Simulation summary

W-substitutional La in freestanding ML 2H-WS₂
functional: r2SCAN+rVV10
remark: a lower bound, as the guest's own compounds aren't counted; not checked against measurements
formation energy when neutral (W-rich, with La from double-hcp La): 2.33 eV
formation energy when neutral (S-rich, with La from double-hcp La): -0.22 eV

SiC (P6₃mc), B_C at the C core of the vacancy-type Frank partial dislocation, 4H polytype, Burgers vector 1/4[0001], line along ⟨11-20⟩, fault plane (0001), lowest core structure found, one defect per 12.3 Å of line
functional: r²SCAN
remark: this method missed its lab check in Si
binding energy to the dislocation (positive = attractive) for a mid-gap Fermi level, charge state 0 at the core and -1 in the bulk: 2.25 eV
segregation energy to the dislocation for charge state 0, sign chosen so that positive means attraction: 3.20 eV
segregation energy to the dislocation for charge state -1, sign chosen so that positive means attraction: 2.07 eV

amorphous InGaZnO₄ with 6.9 OH groups/nm², Cl atom (in Cl3Hf; bonded to Hf; one of 2 alike) of the adsorbed product of the step O-H* + HfCl4 → O-HfCl3* + HCl, coverage 0.86 per nm²
functional: r2SCAN+rVV10
remark: one small patch, and a learned potential made the glass; the surface is metastable, as it has a lower form; the product may have lower forms
chlorine–hafnium bond length: 2.37 Å
vertical distance above the highest heavy atom of the adsorbate-free surface: 2.9 Å

OSG (SiCOH) with two methyl groups per three Si atoms (modeled as Si₂₇C₁₈O₄₅H₅₄), reaction Si-O + HCl → Si-Cl + H-O of one molecule with one Si-O bond, at one 1.65 Å bond picked for a low transition state, with the attacked Si bonded to 3 O and 1 C, and the leaving O to 2 Si at an angle of 127° to the bond, before the molecule comes
functional: r2SCAN+rVV10
remark: the glass is a bond-switching model
atoms-in-molecules (AIM) charge on the Si undergoing attack: 3.14 e
Bader charge on the leaving O atom: -1.65 e